At the HSE level, hexagonal Ga$_{2}$Au$_{2}$HfLa (space group P$\bar{6}$m2, #187) shows a density of states within about 0.2 eV of the Fermi level of 0.590 states/eV per atom.

According to PBEsol+SOC, TbNiSb2 (space group P4/nmm) has a density of states within about 0.2 eV of the Fermi level of 2.053 states/eV per atom, a largest spin moment on one atom of 5.649 μB and a largest orbital moment on one atom, in size of 1.630 μB.

According to HISS, orthorhombic Pd$_{3}$Pt$_{4}$ (space group Immm, #71) has a density of states within about 0.2 eV of the Fermi level of 1.169 states/eV per atom.

According to r²SCAN, the (10-10) surface of Ti2PtAl3 (space group P63/mmc) (13.4 Å film) has a density of states within about 0.2 eV of the Fermi level of 0.581 states/eV per atom, a spin polarisation near the Fermi level of -22.42 % and a largest spin moment on one atom of 0.945 μB.

At the GGA-PBEsol level, tetragonal Zr$_{5}$Se$_{4}$(110) (space group I4/m, #87) (14.6 Å film) shows a density of states within about 0.2 eV of the Fermi level of 0.538 states/eV per atom.

At the HISS level, hexagonal Ru$_{3}$V(0001) (space group P6$_{3}$/mmc, #194) (6.3 Å film) shows a density of states within about 0.2 eV of the Fermi level of 0.709 states/eV per atom.

At the rMS-RPBEl level, an atomically thin sheet of 4Hb-TaS$_{2}$ (space group P6$_{3}$/mmc, #194) (3 layers) shows a density of states within about 0.2 eV of the Fermi level of 0.534 states/eV per atom.

According to HSE, hexagonal VScB$_{4}$ (space group P6/mmm, #191) has a density of states within about 0.2 eV of the Fermi level of 0.176 states/eV per atom.